Computed values

Hf₅S₈Se₂, neutral Hf vacancy (V_Hf) (next to 4 S and 2 Se) in a sheet, 30-atom host supercell; hybrid DFT (HSE06) (remark: doubtful: the moment doesn't fit the electron count, so bands are partly filled on this k-mesh); theoretical widest gap near the Fermi level 0.983 eV; theoretical gap between filled and empty levels 0.000 eV; net spin moment of the cell 1 μB; largest spin moment on one atom 0.386 μB
Ca₄Mg(110) surface [I4/m, no. 87], 13.6 Å thick film; rev-vdW-DF2 (remark: doubtful: it includes the strain energy of another functional's geometry); surface energy 0.6 J/m²
CaMg₅Pt₆ [Cmmm, no. 65], Pb at the Mg position (Pb_Mg) (site 2 of 3), on 1 of 15 sublattice sites; r2SCAN+rVV10 (remark: doubtful: it includes the strain energy of another functional's geometry); substitution energy 1.4 eV
NaCdAs [Pnma], (001) surface, 4.0 Å film; hybrid DFT (HSE06); electron affinity 2.3 eV
KNaMnH₆ [F-43m, no. 216]; SevenNet-0 (machine-learned potential); highest zone-centre vibration of the computed cell 1895 cm⁻¹
ScIn₄N₅, (100) film, ~7 Å slab cut parallel to the {310} planes of the cubic parent structure; hybrid DFT (HSE06); theoretical smallest direct gap 1.192 eV
AlSeO₄F [P-1, no. 2], neutral Al vacancy (V_Al) (site 1 of 2), vs. pure elements, 28 atoms/cell; hybrid DFT (HSE06) (remark: doubtful: it includes the strain energy of another functional's geometry); formation energy 16.1 eV
Cs₄SrSn₃Se₉ [R3, no. 146], neutral Cs vacancy (V_Cs) (8-fold site), vs. pure elements, 34 atoms/cell; DFT (PBEsol); formation energy 3.5 eV
CdHg₃Se₂Te₂(11-20) surface [R3m, no. 160], 8.9 Å thick film; DFT (PBEsol); theoretical smallest direct gap 0.742 eV
Ti2CrCo [P4/mmm], (110) surface, 6.3 Å film; DFT (r2SCAN) (remark: doubtful); mean distance to the nearest neighbour 2.525 Å; distance between the film's outermost nuclei 4.338 Å; shortest distance between two atoms 2.426 Å
Sc₂Rh₄InAl [P4/mmm, no. 123]; DFT (PBEsol); volume 15 Å³ per atom
Mg2Pd [I4/mcm], (100) surface, 9.5 Å film; DFT (LDA); theoretical band gap 0.0 eV